With r²SCAN, we obtain for the (112̄0) surface plane of ordered In₀.₅Ga₀.₅P (R3̄m) (3.7 Å slab) a work function of 4.8 eV.

With r²SCAN, we obtain for the (11-20) surface of CoCu (P-6m2) (8.7 Å film) a density of states within about 0.2 eV of the Fermi level of 0.580 states/eV per atom, a spin polarisation near the Fermi level of -37.02 % and a largest spin moment on one atom of 2.075 μB.

Calculations on Cd substituting for In in In4SbAs3 (P-43m) (12.5% Cd) with GGA-PBEsol yield a lattice constant a of 6.189 Å, a mean distance from the doped site to its 4 nearest neighbours of 2.656 Å and a change in volume per atom of -0.610 %.

With rev-vdW-DF2, we obtain for an isolated sheet of lead dibromide (P3̄m1) (layer count 2) an ionization energy of 7.1 eV.

With GGA-PBEsol, we obtain for a (100) film of InSb (about 14 Å thick) a lattice constant a of 3.166 Å, a lattice constant b of 5.816 Å, a mean distance to the nearest neighbour of 2.984 Å and a height between the outermost atoms of 11.99 Å.

Calculations on the (100) surface of Mn2As (P4/nmm) (7.1 Å film) with GGA-PBEsol yield a magnetic moment of 1.7 μB per atom.

Calculations on the (100) surface plane of ZrTa₂Ga₉ (C2/m) (20.7 Å slab) with GGA-PBEsol yield a mean distance to the nearest neighbour of 2.658 Å, a distance between the film's outermost nuclei of 18.98 Å and a shortest distance between two atoms of 2.527 Å.

Calculations on Ca₂ZnCoSi₄O₁₂ (C2) with HSEsol yield a largest spin moment on one atom of 2.722 μB.